Computed values

Crystal  Symmetry  System  Functional  Remark  Result
C18H8N4O2  C2/m  external pressure of 0.5 GPa  r²SCAN  -  hole mass (harmonic mean over directions) 1.816 m_e
YAlCO  R-3m  uniaxial strain ε = -0.8% along [11-20]  r²SCAN  -  hole mass (harmonic mean over directions) 0.430 m_e; energy relative to the unstrained cell 0.831 meV/atom; uniaxial stress, positive in tension -2.234 GPa
C17H22O5S  P1  external pressure of 3 GPa  LDA  doubtful  hole mass (harmonic mean over directions) 3.597 m_e
NaCl3  R-3m  uniaxial strain ε = +0.5% along [1-100]  HSE06  doubtful  hole mass (harmonic mean over directions) 2.287 m_e